Computed values

Crystal	Symmetry	System	Theory	Result
trigonal PtAg	#164	cell parameters taken from AuAg	LDA	density of states within about 0.2 eV of the Fermi level 0.923 states/eV per atom; mean Fermi velocity 4.048 10⁵ m/s
orthorhombic TiAu₄Al	#65	-	TM	density of states within about 0.2 eV of the Fermi level 0.283 states/eV per atom
tetragonal Co₂PtPd	#123	-	r2SCAN+SOC	density of states within about 0.2 eV of the Fermi level 0.772 states/eV per atom; largest spin moment on one atom 2.186 μB; largest orbital moment on one atom, in size 0.111 μB
trigonal BaAl₂H₂	#164	cell parameters taken from BaGa₂H₂	GGA-PBEsol	density of states within about 0.2 eV of the Fermi level 0.082 states/eV per atom
tetragonal Ba₂IrO₄	#139	-	optB88-vdW	density of states within about 0.2 eV of the Fermi level 0.565 states/eV per atom
tetragonal La₂InTe	#123	-	r2SCAN+rVV10	density of states within about 0.2 eV of the Fermi level 0.807 states/eV per atom; mean Fermi velocity 3.570 10⁵ m/s
tetragonal BaMgAl	#139	uniaxially strained by -1% along [110]	r²SCAN	density of states within about 0.2 eV of the Fermi level 0.627 states/eV per atom; energy relative to the unstrained cell 0.418 meV/atom; uniaxial stress, positive in tension -0.474 GPa
hexagonal indium phosphide (InP)	#187	-	r²SCAN	density of states within about 0.2 eV of the Fermi level 0.459 states/eV per atom; mean Fermi velocity 8.620 10⁵ m/s; energy relative to the zinc blende structure 487.8 meV/atom